Calculated properties

Q: What does rVV10 give for C30H36Br2N2O4 (P-1)?
A: The formation energy is -0.26 eV/atom.

Task: estimate the PET-OMat-S (machine-learned potential) result for TaHfTiSe6 (P3m1) (remark: doubtful: it includes the strain energy of another functional's geometry).
Answer: formation energy -1.05 eV/atom